First-principles data

CaKCO3F (space group P-6m2, No. 187), (0001) biaxial strain, ε = -3.6% by PET-OMat-S (machine-learned potential) => energy relative to the unstrained cell 15.52 meV/atom, mean in-plane stress, positive in tension -5.073 GPa
In2Ag3Sn2 (space group C2/m), +2.25% shear strain between [100] and [010] by DFT-LDA => calculated band gap 0.0 eV
Ni4CoSi10 (space group I4/mmm, No. 139) by MACE-MPA-0 (machine-learned potential) => volume 13 Å³ per atom
WTiO4 (space group Cmmm), +1% biaxial strain in the (010) plane by revPBE => density of states at the Fermi level 0.675 states/eV per atom, mean in-plane stress, positive in tension 5.356 GPa